Computed values

Compound	Symmetry	Method	Remark	Result
Al2 O6 Sr3 (010)	P2_1/c, no. 14	band alignment in G0W0 (on r2SCAN's bands)	the crystal distorts in a learned potential	ionisation energy by G0W0 7.40 eV; electron affinity by G0W0 0.77 eV
Be15 S8 Sn1 Te8	C2, no. 5	r2SCANh	-	computed band gap with spin-orbit coupling 1.56 eV; density 4.20 g/cm³; energy above competing phases 146 meV/atom